Calculated properties

Task: estimate the DFT (PBEsol) result for CuHgInTe3 (Cm).
Answer: formation energy per atom -0.19 eV atom⁻¹

Q: What does optB88-vdW give for HfTiMoPt (P4mm)?
A: The calculated bandgap energy is 0.00 eV.

Q: What does MACE-MPA-0 (machine-learned potential) give for BeMgZn2Te4 (P-42m)?
A: The bulk elastic modulus is 48 GPa.

Task: estimate the DFT (r2SCAN) result for NbPt2 (Immm).
Answer: near-Fermi-level density of states (DOS, window half-width ≈ 0.2 eV) 0.523 states/eV per atom and mean magnitude of the group velocity on the Fermi surface 6.428 10⁵ m/s

Q: What does DFT (PBEsol) give for KIrS2 (P-3m1)?
A: The bulk elastic modulus is 78 GPa.

Q: What does Stillinger-Weber (force field) give for Zn5SeTe4 (I-4m2)?
A: The lowest Γ-point phonon frequency excluding acoustic modes (imaginary reported as negative) is 46.88 cm^-1.

Q: What does DFT (PBEsol) give for GaAsO4 (Cmmm) (remark: doubtful: two programs disagree under PBEsol)?
A: The calculated bandgap energy is 0.76 eV.

Q: What does DD-r2SCANH+SOC give for GeC2N2S2 (P-1) (at the lattice parameters of SnC2N2S2)?
A: The calculated bandgap energy is 3.64 eV.